Calculated properties

compound; system; method; unit-cell parameter a [Å]; mean distance between the dopant and its 8 nearest neighbours [Å]; per-atom volume change ΔV/V_0 [%]
full-Heusler FeCo₂Ga; Zn_Co defect, with 12.5% zinc; GGA-PBEsol; 5.679; 2.498; 2.285